{"formula": "M'-type lutetium tantalate", "xc": "DFT (PBEsol)", "average distance between Lu and its 8 nearest neighbours [Å]": 2.325}